Simulation summary

r2SCAN gives CdGa4ON4 in P63mc a net magnetic moment μ of 0.00 μ_B/atom.

Boltzmann equation in r2SCAN predicts that ZnAl4ON4 in R3m (temperature: 300, grain: 20) has a mean κ_lat at T = 300 K obtained by solving the phonon Boltzmann equation with r2SCAN force constants of 56.68 W/(m K), a lowest principal lattice thermal conductivity at 300 K from the phonon Boltzmann equation with r2SCAN force constants of 19.45 W/(m K), a lattice thermal conductivity anisotropy ratio κ_max/κ_min at 300 K (BTE, r2SCAN) of 3.87, a ⟨Γ/ω⟩ (phonon BTE, r2SCAN, 300 K) of 0.50 %, a wave-like tunneling fraction of the lattice thermal conductivity at 300 K from the Boltzmann transport equation with r2SCAN of 1.00 % and a phonon thermal conductivity for 20 nm grains at 300 K calculated with r2SCAN of 16.1 W/(m K).

r2SCAN, harmonic predicts that HfTa2O6 in P4_2/mnm has a lowest zone-centre optical mode frequency calculated with r2SCAN (negative if imaginary) of -226 cm⁻¹, a highest zone-centre mode frequency from r²SCAN, neglecting LO–TO splitting of 864 cm⁻¹, a lowest phonon frequency at cell-doubling wave vectors from r2SCAN (negative values denote imaginary modes) of -214 cm⁻¹, a max. imag. phonon freq. (r2SCAN, listed as negative, 0 if none) of -226 cm⁻¹ and a maximum phonon frequency (r2SCAN) of 891 cm⁻¹.

HSE06 gives Mg3Al4C4S in R-3m a calculated energy band gap of 2.58 eV.

r2SCAN predicts that Ti7MnFe16Si8 (10-14) in R3m has a surface energy γ of 2.56 J/m².

Boltzmann equation in PET-OMat, on a structure that the potential relaxed and DFT didn't gives LiNiO2 in C2/m (temperature: 300) an isotropic average of the lattice thermal conductivity κl at 300 K from MLP-based BTE calculations of 10.00 W/(m K), a lattice thermal conductivity (LTC) along the highest-LTC direction, MLFF-based BTE, 300 K of 16.12 W/(m K), a lattice contribution to the thermal conductivity at 300 K, minimized over direction (Boltzmann equation, ML interatomic potential) of 4.08 W/(m K), a max/min LTC anisotropy at 300 K (MLIP-BTE) of 3.95, an average lattice thermal conductivity without isotope scattering at 300 K from the Boltzmann transport equation with a machine-learned interatomic potential of 10.20 W/(m K) and a mean ratio of phonon linewidth to phonon frequency at 300 K from the Boltzmann equation with MLIP force constants of 3.11 %.

vdW-DF-cx gives In2MoS2 in P6_3/mmc a theoretical density of 6.03 g/cm^3, a decomposition energy (negative if stable) of 62 meV per atom and a total DOS at the Fermi energy of 0.28 per eV per atom.

HSE06 gives double perovskite Ba2MgTeO6 a lattice thermal conductivity κa at 300 K (Boltzmann transport, HSE06 hybrid functional) of 6.67 W/(m K), a b-axis lattice thermal conductivity at 300 K (HSE06, phonon BTE) of 6.67 W/(m K), a lattice thermal cond. κ_latt ∥ c (T = 300 K, HSE06, Boltzmann eq.) of 6.67 W/(m K), a mean free path above which phonons carry half of the heat at 300 K (Boltzmann transport, HSE06) of 39.9 nm, an average isotopically pure lattice thermal conductivity at 300 K (BTE, HSE06) of 6.72 W/(m K) and a τ_4ph⁻¹/τ_tot⁻¹ for heat-carrying phonons at T = 300 K (HSE06, Boltzmann equation) of 7.1 %.